First-principles data

At the Eliashberg theory (on r2SCAN's linear response, with PBEsol's spin-orbit correction) level, Tl2Pb in P-3m1 (spin-orbit: if heavy) shows a superconducting critical temperature T_c from the isotropic Eliashberg equations of 3.7 K, a superconducting transition temperature from anisotropic Eliashberg theory in r2SCAN, including any correction for spin-orbit coupling of 3.9 K, an electron-phonon coupling strength of 1.22, an α²F-weighted log-average phonon energy from r2SCAN, including any correction for SOC of 3.8 meV, a Sommerfeld coefficient γ (r2SCAN, SOC-corrected where applicable) of 6.07 mJ/(mol K²) and an intrinsic London penetration depth from r²SCAN, with any correction for spin-orbit coupling of 50 nm. Experiment gives Tl2Pb (phase not stated) a superconducting temperature of 3.8 K.